First-principles data

formula & symmetry & case & theory & remark & energy of substitution [eV] \\
\hline
Co5Ba5O14 & P-3m1 & S incorporated on the O sublattice (S_O) (site 1 of 3), 1 out of 14 & mBEEF & doubtful: it includes the strain energy of another functional's geometry & 2.06 \\
WTaS4 & Pmmn & vanadium incorporated on the Ta sublattice, 1 out of 4 & TM & doubtful: it includes the strain energy of another functional's geometry & 0.58 \\
LuAlO3 & Imma & Ge substituting for Al, 1 in 8 & r²SCAN & - & 7.57 \\
Y2Pd6Sb3 & P31m & In substituting for Sb, 1 in 9 & r²SCAN & - & 0.45 \\
Zn4AgCa & F-43m & Zr incorporated on the Ca sublattice (Zr_Ca), 1 out of 4 & optPBE-vdW & doubtful: it includes the strain energy of another functional's geometry & 0.61 \\
Sc2BiSe & R-3m & Ti substituting for Sc, 1 in 14 & MACE-MPA-0 (machine-learned potential) & - & 1.30 \\
CaMo2O4 & Imma & Cr substituting for Mo, 1 in 8 & r²SCAN+rVV10 & - & -1.56 \\
SnPd7P2Te2 & I4/mmm & Cl incorporated on the Te sublattice (Cl_Te), 1 out of 4 & mBEEF & doubtful: it includes the strain energy of another functional's geometry & 0.38 \\